First-principles data

Task: estimate the r2SCAN meta-GGA result for strontium orthoborate (space group R-3c).
Answer: ΔE_hull 0.0 meV atom⁻¹, cohesive energy per atom 6.26 eV/atom and D_calc 4.26 g/cc